r2SCAN+rVV10 predicts that the NbIr(110)/HfSe3(001) interface has a shortest distance across of 2.42 Å and an interface dipole of -0.28 eV.
r2SCAN+rVV10 predicts that the Au(111)/BiTaO4(010) interface has a shortest distance across of 3.20 Å and an interface dipole of 0.90 eV.
r2SCAN+rVV10 gives the NbTe4(100)/AlInAs2(100) [zincblende (110)] interface a shortest distance across of 2.65 Å and an interface dipole of -0.25 eV.
r2SCAN+rVV10 predicts that the Pt(111)/KBr(100) interface has a shortest distance across of 2.79 Å and an interface dipole of 2.01 eV.